First-principles data

[DFT (r2SCAN)] InSb (F-43m) with S on 6.25% of the Sb sites (9.0×10²⁰ cm⁻³), periodic array of neutral dopants, at the undoped r2SCAN+rVV10 lattice, site symmetry -43m (remark: not checked against measurements): mean S nearest-neighbour bond length = 2.699 Å, S off-center displacement = 0.00 Å, mean nearest-neighbour distance at the substitution site in the pristine host = 2.824 Å